Calculated properties

compound & symmetry & system & method & remark & result \\
\hline
β-Si3N4 & - & Sb_{Si} defect, charge +1, atom: N with 2 Si at 1.73 to 1.74 Å and 1 Sb at 1.93 Å, 1.9 Å from the defect & HSE06 ΔSCF on r2SCAN geometries & such values missed their lab check & N 1s BE shift referenced to the same crystallographic site in the pristine host 0.96 eV; N 1s core-level shift with respect to the site-averaged pristine bulk value 1.07 eV \\
clean (110) surface of NiAl & - & N atom (bonded to 2 C and Si, and to Al of the surface; one of 2 alike) of intact adsorbed SiH(NMe2)3, adsorbed at a surface density of 1.08 × 10¹⁴ per cm² & PBEsol ΔSCF on r2SCAN+rVV10 geometries & not checked against measurements; at best metastable, as a reacted form is lower; the hole is probably overscreened in this small cell & work-function-corrected N 1s BE shift (adsorbate-free surface Φ added) relative to N coordinated to 2 C and one Si in tris(dimethylamino)silane (TDMAS) vapor 0.86 eV \\
uncovered (110) face of tungsten & - & N atom (bonded to O, and to 3 W of the surface) of intact adsorbed NO, adsorbed at a surface density of 0.88 × 10¹⁴ per cm² & PBEsol ΔSCF on r2SCAN+rVV10 geometries & not checked against measurements; at best metastable, as a reacted form is lower & N 1s binding energy shift relative to N bonded to 3 H in gas-phase NH3, with the work function of the adsorbate-free surface added -2.09 eV \\
clean Si(100)-p(2×2) surface with asymmetric dimers & - & N atom (bonded to 2 C and Ti, and to Si of the surface; one of 2 alike) of intact adsorbed Ti(NMe2)4, adsorbed at a surface density of 0.85 × 10¹⁴ per cm² & PBEsol ΔSCF on r2SCAN+rVV10 geometries & not checked against measurements; partly dissociated, with a bond stretched by over 18% & N 1s core-level shift (CLS) referenced to N bonded to 2 C and Ti in a free Ti(NMe2)4 molecule 1.27 eV \\
Si2N2O & Cmc21, no. 36 & V_{O}-V_{O} associate, charge -2, atom: N with 3 Si at 1.70 to 1.76 Å, 2.7 Å from the defect & r2SCAN ΔSCF & such values missed their lab check & N 1s binding energy shift with respect to the pristine bulk -2.20 eV; N 1s BE shift due to initial-state effects, relative to the perfect lattice -1.72 eV; screening contribution to the N 1s binding-energy shift with respect to the pristine crystal -0.48 eV \\
TiSi2(001) (Strukturbericht C54, clean surface) & - & N atom (bonded to H, C and N, and to Ti of the surface) of intact adsorbed benzotriazole, adsorbed at a surface density of 0.64 × 10¹⁴ per cm² & PBEsol ΔSCF on r2SCAN+rVV10 geometries & not checked against measurements; the thin slab distorts; the surface is metastable, as it has a lower form & core-level N 1s binding-energy shift (relative to N bonded to H, C and N in gaseous benzotriazole, after adding the adsorbate-free surface's work function) -2.36 eV \\
(2×2)-O/Ru(0001) (0.25 ML, hcp hollow) & - & N atom (bonded to 3 F, and to Ru of the surface) of intact adsorbed NF3, adsorbed at a surface density of 0.99 × 10¹⁴ per cm² & RPBE ΔSCF on r2SCAN+rVV10 geometries & not checked against measurements; at best metastable, as a reacted form is lower & N 1s binding energy shift relative to N bonded to 3 F in gas-phase NF3, with the work function of the adsorbate-free surface added -4.01 eV \\
Si4O5N2 on Si(001) & - & N atom (bonded to 3 Si at 1.69 to 1.78 Å; 0.6 Å into the Si from the interface) in a stack & PBEsol ΔSCF on HSE06 geometries & atoms' shifts narrowly missed their lab check; one small model of the interface; includes this model's interface dipole & EB − ⟨EB⟩ for N 1s (average taken inside the amorphous Si4O5N2) -0.87 eV; ΔEB(N 1s, initial state) relative to the amorphous Si4O5N2 interior mean -0.01 eV; N 1s final-state shift vs. the mean BE inside the a-Si4O5N2 layer -0.86 eV \\
clean (100) surface of MgO & - & N atom (in C2H6N; bonded to 2 C, and to Mg of the surface) of the adsorbed product of the step SiMe3(NMe2) → SiMe3* + NMe2*, adsorbed at a surface density of 0.71 × 10¹⁴ per cm² & HSE06 ΔSCF on r2SCAN+rVV10 geometries & not checked against measurements; the product may have lower forms & N 1s core-level shift relative to N bonded to 2 C and one Si in gas-phase SiMe3(NMe2) -3.37 eV \\
slab of GaN with Si3N4-covered polar faces & - & N atom (bonded to 3 Si at 1.71 to 1.84 Å; 5.7 Å into the amorphous Si3N4 from the interface at the Ga face (0001) of GaN) in a stack & r2SCAN ΔSCF on HSE06 geometries & atoms' shifts narrowly missed their lab check; one small model of the interface; includes this model's interface dipole & EB − ⟨EB⟩ for N 1s (average taken inside the GaN) 0.21 eV \\
slab of Al0.25Ga0.75N with Si3N4-covered polar faces & - & N atom (bonded to 2 Si at 1.73 Å and 1 Ga at 1.91 Å; 3.7 Å from the defect's centre; 1.2 Å into the amorphous Si3N4 from the interface at the metal face (0001) of Al0.25Ga0.75N) at interstitial H (charge -1; 0.9 Å into the amorphous Si3N4 from the interface at the metal face (0001) of Al0.25Ga0.75N) in a stack & r2SCAN ΔSCF on HSE06 geometries & atoms' shifts narrowly missed their lab check; one small model of the interface; a bond of the stack has broken; includes this model's interface dipole & EB(N 1s) − ⟨EB⟩(N 1s inside defect-free Al0.25Ga0.75N) -0.70 eV \\
low-cristobalite SiO2 (101) facet terminated by single silanols at 4.9/nm² & - & N atom (in C2H7NSi; bonded to 2 C and Si; accepting an H bond from O) of the adsorbed product of the step O-SiH(NMe2)2* + H → O-SiH(NMe2)* + HNMe2 (earlier: SiH(NMe2)3 binds at O-H and loses NMe2 as HNMe2), adsorbed at a surface density of 0.61 × 10¹⁴ per cm² & HSE06 ΔSCF on r2SCAN+rVV10 geometries & not checked against measurements; the product may have lower forms & EB(N 1s) − EB(N 1s, N bonded to 2 C and Si in gas-phase SiH(NMe2)3) 1.05 eV \\
a-Ta2O5 functionalized with OH at 4.7 groups/nm² & - & N atom (in C6H18N3Ti; bonded to 2 C and Ti; accepting an H bond from O; one of 3 alike) of the adsorbed product of the step O-H* + Ti(NMe2)4 → O-Ti(NMe2)3* + HNMe2, adsorbed at a surface density of 0.79 × 10¹⁴ per cm² & HSE06 ΔSCF on r2SCAN+rVV10 geometries & not checked against measurements; one small patch, and a learned potential made the glass; the surface is metastable, as it has a lower form; the product may have lower forms & N 1s core-level shift (CLS) referenced to N bonded to 2 C and Ti in a free Ti(NMe2)4 molecule -0.56 eV \\
bilayer of a-Al2O3 on top of a-Si3N4 & - & N atom (bonded to 4 Si at 1.82 to 1.94 Å; 4.4 Å into the amorphous Si3N4 from the interface) in a stack & HSE06 ΔSCF & atoms' shifts narrowly missed their lab check; one small model of the interface & EB − ⟨EB⟩ for N 1s (average taken inside the amorphous Si3N4) 0.79 eV \\
wurtzite GaN & P63mc & Na on Ga's site, charge -2, atom: N with 3 Ga at 1.86 to 1.87 Å and 1 Na at 2.20 Å, 2.2 Å from the defect & HSE06 ΔSCF on r2SCAN geometries & such values missed their lab check & N 1s binding energy shift with respect to the pristine bulk -1.97 eV \\
Mo(110)-(2×1) with 0.5 ML of O in threefold hollow sites & - & N atom (in C2H6N; bonded to 2 C, and to 2 Mo of the surface) of reacted Hf(NMe2)4 (split into C6H18HfN3 (on Mo and O) and C2H6N (on Mo)), adsorbed at a surface density of 0.89 × 10¹⁴ per cm² & r2SCAN ΔSCF on r2SCAN+rVV10 geometries & not checked against measurements; other products may be lower & binding-energy shift ΔEB of the N 1s level from that of N bound to 2 C and Hf in gaseous Hf[N(CH3)2]4 after addition of the adsorbate-free surface's work function φ 0.35 eV; initial-state term of the nitrogen 1s core-level shift (CLS) after adding the adsorbate-free surface's work function, taking nitrogen bonded to 2 C and Hf in an isolated Hf[N(CH₃)₂]₄ molecule as zero 2.78 eV; final-state (screening) part of the N 1s shift (relative to N bonded to 2 C and Hf in gaseous Hf(NMe2)4, after adding the adsorbate-free surface's work function) -2.43 eV \\
a-InGaZnO4 functionalized with OH at 6.9 groups/nm² & - & N atom (bonded to 2 H and N, and to Ga of the surface; donating 2 H bonds to O) of intact adsorbed N2H4, adsorbed at a surface density of 0.86 × 10¹⁴ per cm² & HSE06 ΔSCF on r2SCAN+rVV10 geometries & not checked against measurements; one small patch, and a learned potential made the glass; the surface is metastable, as it has a lower form & BE(N 1s) − BE(N 1s, N bonded to 2 H and N in N2H4 gas) -0.77 eV \\
anatase (TiO2) & - & F_{O}-N_{O} associate, charge 0, atom: N with 3 Ti at 1.89 to 1.92 Å, part of the defect & HSE06 ΔSCF on r2SCAN geometries & such values missed their lab check & N 1s XPS chemical shift vs. N on the O site (q = -1) 0.14 eV \\
c-BN & - & Ti_{B} defect, charge +1, atom: N with 4 B at 1.57 Å, 3.0 Å from the defect & r2SCAN ΔSCF & such values missed their lab check & N 1s binding energy shift with respect to the pristine bulk 0.69 eV; N 1s BE shift due to initial-state effects, relative to the perfect lattice 0.76 eV; screening contribution to the N 1s binding-energy shift with respect to the pristine crystal -0.07 eV \\
bare Cu(111) & - & N atom (bonded to 3 Cu of the surface) of adsorbed atomic N, coverage 1.14 per nm² & PBEsol ΔSCF on r2SCAN+rVV10 geometries & not checked against measurements & N 1s binding energy shift relative to N bonded to 3 H in gas-phase NH3, with the work function of the adsorbate-free surface added -4.59 eV \\
hydroxylated cubic bixbyite In2O3(111) (3.4 bridging OH/nm²) & - & N atom (in C6H6N; bonded to H and C, and to In of the surface) of the adsorbed product of the step OH* + aniline → NHPh* + H2O, adsorbed at a surface density of 0.56 × 10¹⁴ per cm² & PBEsol ΔSCF on r2SCAN+rVV10 geometries & not checked against measurements; the product may have lower forms & shift in nitrogen 1s binding energy from that of nitrogen bonded to 2 H and C in gaseous aniline -3.36 eV \\
H-terminated Ge(100)-(2×1) (one H per dimer atom) & - & N atom (in C9H24HfN3; bonded to 2 C and Hf; one of 3 alike) of the adsorbed product of the step Ge-H* + Hf(NEtMe)4 → Ge-Hf(NEtMe)3* + HNEtMe, adsorbed at a surface density of 0.78 × 10¹⁴ per cm² & r2SCAN ΔSCF on r2SCAN+rVV10 geometries & not checked against measurements; the product may have lower forms & EB(N 1s) − EB(N 1s of N bonded to 2 C and one Hf in gaseous TEMAH) -0.13 eV; nitrogen 1s chemical shift (initial-state part only) vs. N bonded to 2 C and Hf in gas-phase tetrakis(ethylmethylamino)hafnium 1.19 eV; contribution of final-state effects to the N 1s XPS shift relative to nitrogen bonded to 2 C and Hf in gaseous tetrakis(ethylmethylamido)hafnium -1.32 eV \\
hydroxylated m-ZrO2(-111) slab with 4.5 bridge-bonded OH per nm² of surface & - & N atom (bonded to H and 2 Si, and to Zr of the surface; donating an H bond to O) of intact adsorbed SiMe3(NHSiMe3), adsorbed at a surface density of 0.75 × 10¹⁴ per cm² & PBEsol ΔSCF on r2SCAN+rVV10 geometries & not checked against measurements; a bond of the surface opens & core-level N 1s binding-energy shift (relative to N bonded to H and 2 Si in gaseous SiMe3(NHSiMe3)) -0.40 eV \\
slab of GaN with SiO2-covered polar faces & - & N atom (bonded to 4 Ga at 1.92 to 1.99 Å; 2.4 Å from the defect's centre; 6.0 Å into the GaN from the interface at the N face (000-1) of GaN) at interstitial H (charge -1; 4.6 Å into the GaN from the interface at the N face (000-1) of GaN) in a stack & PBEsol ΔSCF on HSE06 geometries & atoms' shifts narrowly missed their lab check; one small model of the interface & EB(N 1s) − ⟨EB⟩(N 1s inside defect-free GaN) -0.50 eV; initial-state part of ΔEB(N 1s) w.r.t. the mean EB of interior sites in GaN with the defect absent -0.45 eV; N 1s CLS, final-state term (zero at the mean line inside defect-free GaN) -0.05 eV \\
bare Ir(111) & - & N atom (in NH2; bonded to 2 H, and to 2 Ir of the surface) of the adsorbed product of the step NH3 → NH2* + H* (NH3 dissociates at a bond to H), coverage 0.98 per nm² & r2SCAN ΔSCF on r2SCAN+rVV10 geometries & not checked against measurements; the product may have lower forms & N 1s binding energy shift relative to N bonded to 3 H in gas-phase NH3, with the work function of the adsorbate-free surface added -1.57 eV; initial-state N 1s CLS vs N bonded to 3 H in NH3(g), after adding Φ of the adsorbate-free surface 3.26 eV; final-state (FS) term of the N 1s CLS (ref. N bound to 3 H in NH3 gas, adsorbate-free surface WF added) -4.83 eV \\
uncovered (111) face of rhodium & - & N atom (bonded to H and 2 C, and to Rh of the surface) of intact adsorbed pyrrole, adsorbed at a surface density of 1.01 × 10¹⁴ per cm² & PBEsol ΔSCF on r2SCAN+rVV10 geometries & not checked against measurements & core-level N 1s binding-energy shift (relative to N bonded to H and 2 C in gaseous pyrrole, after adding the adsorbate-free surface's work function) -0.66 eV \\
AlN & - & Cl_{N} defect, charge +2, atom: N with 5 Al at 1.93 to 2.28 Å, 4.7 Å from the defect & HSE06 ΔSCF on r2SCAN geometries & such values missed their lab check & N 1s binding energy shift with respect to the pristine bulk 1.31 eV \\
bare TiN(100) & - & N atom (bonded to 2 C and Zr, and to Ti of the surface; one of 3 alike) of intact adsorbed Zr(NMe2)4, coverage 0.86 per nm² & r2SCAN ΔSCF on r2SCAN+rVV10 geometries & not checked against measurements; the hole is probably overscreened in this small cell & N 1s XPS chemical shift vs. N bonded to 2 C and Zr in gas-phase Zr[N(CH3)2]4 (adsorbate-free surface work function added) -0.99 eV; final-state (screening) part of the N 1s shift (relative to N bonded to 2 C and Zr in gaseous Zr(NMe2)4, after adding the adsorbate-free surface's work function) -1.81 eV \\
Si3N4-covered Si(001) & - & N atom (bonded to 3 Si at 1.74 to 1.76 Å; 5.9 Å from the defect's centre; 0.8 Å into the amorphous Si3N4 from the interface) at a Si vacancy with added 2 H (charge 0; 4.3 Å into the Si from the interface) in a stack & PBEsol ΔSCF on HSE06 geometries & atoms' shifts narrowly missed their lab check; one small model of the interface & N 1s core-level shift with respect to the mean binding energy in the interior of a-Si3N4 without the defect -0.22 eV; N 1s binding energy shift due to initial-state effects, relative to the line averaged over the interior of the amorphous Si3N4 before the defect is introduced -0.01 eV; screening contribution to the N 1s binding-energy shift with respect to the average inside the a-Si3N4 without the defect -0.21 eV \\
clean (110) surface of RuAl & - & N atom (in H4NSi3; bonded to 3 Si) of reacted trisilylamine (split into H4NSi3 (on Al and Ru) and 5 × H (on Ru)), adsorbed at a surface density of 1.00 × 10¹⁴ per cm² & RPBE ΔSCF on r2SCAN+rVV10 geometries & not checked against measurements; other products may be lower & N 1s binding energy shift relative to N bonded to 3 Si in gas-phase SiH3(NSi2H6), with the work function of the adsorbate-free surface added -2.89 eV \\
pseudomorphic Al0.25Ga0.75N layer on a GaN(0001) substrate & - & N atom (bonded to 1 H at 1.00 Å, 1 Al at 1.91 Å and 2 Ga at 1.97 Å; bonded to the added H; 3.9 Å into the Al0.25Ga0.75N from the interface at the N face (000-1) of GaN) at interstitial H (charge +1; 4.9 Å into the Al0.25Ga0.75N from the interface at the N face (000-1) of GaN) in a stack & HSE06 ΔSCF & atoms' shifts narrowly missed their lab check; one small model of the interface; the alloy is an ordered stand-in; includes this model's interface dipole & EB(N 1s) − ⟨EB⟩(N 1s inside defect-free GaN) 1.24 eV \\
H-terminated Si0.5Ge0.5(100)-(2×1) (one H per dimer atom) & - & N atom (in N2, which has no bond to the surface; bonded to N; one of 2 alike) of reacted N2O (split into N2 (with no bond to the surface) and O (on Si)), adsorbed at a surface density of 0.82 × 10¹⁴ per cm² & HSE06 ΔSCF on r2SCAN+rVV10 geometries & not checked against measurements; one random arrangement of the alloy; other products may be lower; less sure, as electrons probably drifted into a level that the hole pulls down; a charge-transfer final state, so the main line may lie higher & ΔEB(N 1s) relative to N-bound N in N2O gas -2.45 eV \\